DFT results

When NaLi₃(NH₂)₄ (I4̄, tetragonal) is calculated with the RPA on the rivals' mixture (on r2SCAN's orbitals), the energy above the mixture of competing phases (RPA) is -1 meV per atom.